Formula & Case & Functional & Remark & Result \\
\hline
H interstitial in a monoclinic HfO2(010) stack sandwiched between TiN(001) electrodes, with 7.5 more O atoms per nm² & 2.1 Å from the outermost electrode layer at interface 1, areal density 9.4×10¹³ cm⁻² & LAK & one site in one model; not checked against measurements & formation energy at the electrode's Fermi level (against H2 molecules) -0.33 eV \\
interstitial O in a stack of monoclinic HfO2(010) between Mo(110) electrodes with 5.6 more O per nm² & 1.5 Å from the outermost electrode layer at interface 2, areal density 9.4×10¹³ cm⁻² & HSE & one site in one model; not checked against measurements & formation energy at the electrode's Fermi level (against O2 molecules) -3.76 eV \\
O vacancy in a TiN(111)/orthorhombic Hf0.5Zr0.5O2/TiN(111) stack with 5.6 extra O atoms per nm² & site bound to 1 Hf and 2 Zr in the o-Hf0.5Zr0.5O2 layer, 8.8 Å away from the electrode's terminating plane at interface 2, defect density 6.3 × 10¹³ cm⁻² & HSE & one site in one model; includes a false magnetism of the electrode; not checked against measurements & formation energy at the electrode's Fermi level (against O2 molecules) 6.39 eV; scavenging energy to move this site's O into the electrode (negative if favourable) (between the electrode's inner atoms) 7.48 eV; scavenging energy to move this site's O into the electrode (negative if favourable) (in a vacancy of N that the electrode already has) 1.94 eV; energy to move this site's O to the nearer interface (negative if favourable) 2.55 eV \\
a Ti vacancy in a stack of monoclinic ZrO2(010) between TiN(001) electrodes & in the electrode's outer plane at interface 1, at a site bonded to 5 N + 1 O, 9.2×10¹³ per cm² & HSE & one site in one model; includes a wider rearrangement of the stack; a hybrid's energy for a metal is a doubtful reference; not checked against measurements & formation energy at the electrode's Fermi level (against hcp Ti) 4.04 eV \\
Al substituting for Ta in a stack of amorphous HfO2 sandwiched between TaN(001) electrodes & interface 1, electrode-side interfacial plane, coordination 5 N + 1 O, 8.0×10^13 cm^-2 & LAK & one site in one model; not checked against measurements & formation energy at the electrode's Fermi level (against fcc Al and bcc Ta) -0.52 eV \\
Al_W defect in an MIM stack of amorphous HfO2 between W(110) electrodes with an excess of 6.2 O/nm² & interface 1, electrode-side interfacial plane, coordination 2 O + 6 W, 8.8×10^13 cm^-2 & HSE & one site in one model; includes a wider rearrangement of the stack; a hybrid's energy for a metal is a doubtful reference; not checked against measurements & formation energy at the electrode's Fermi level (against fcc Al and bcc W) -1.17 eV \\
Cl at the position of one O atom in amorphous HfO2 between Pt(111) electrodes & distance to the outermost electrode plane 2.1 Å, interface 1, neighbours: 2 Hf, 1 Pt, sheet density 9.9×10¹³ cm⁻² & HSE & one site in one model; includes another atom's leaving its site; includes a wider rearrangement of the stack; run without spin; not checked against measurements & formation energy at the electrode's Fermi level (against Cl2 molecules and O2 molecules) 2.17 eV \\
an O vacancy in a stack of amorphous Ta2O5 between TiN(001) electrodes with 5.2 more O per nm² & 10.5 Å from the electrode's outer plane at interface 1, in the amorphous Ta2O5, at a site bonded to 2 Ta, 8.6×10¹³ per cm² & HSE & one site in one model; a lone defect's would differ; not checked against measurements & formation energy at the electrode's Fermi level (against O2 molecules) 4.09 eV; scavenging energy to move this site's O into the electrode (negative if favourable) (on an inner site of the electrode's N, which is pushed towards the interface or into it) 4.32 eV; scavenging energy to move this site's O into the electrode (negative if favourable) (in a vacancy of N that the electrode already has) -0.18 eV; energy to move this site's O to the nearer interface (negative if favourable) 3.01 eV \\